Simulation summary

formula	space group	system	theory	result
La2Rh3Al9	Cmcm	-	r2SCAN	bulk modulus 116 GPa
rhombohedral bismuth telluride	R-3m	temperature: 600, bands: hse06, carriers: holes, doping: 19	AMSET without the carriers' screening of phonons (r²SCAN's bands fitted to HSE06's, with spin-orbit coupling)	share of polar phonons in the pure crystal's scattering of holes at 600 K 80 %; rate at which polar phonons scatter holes in the pure crystal at 600 K 104.2 per ps; conductivity with 10¹⁹ holes per cm³ at 600 K by AMSET 244 S/cm; Seebeck coefficient with 10¹⁹ holes per cm³ at 600 K by AMSET 24 μV/K